DFT results

Task: estimate the r2SCAN with HSE06 band edges result for a Pm substitutional on Ca in VCa$_{2}$O$_{4}$Cl (Pbcm) (Wyckoff 4c, x = 0.12, y = 0.25, z = 0) (remark: further charges may be stable; 4f levels left out).
Answer: E$_{CBM}$ - E(+/0) 0.94 eV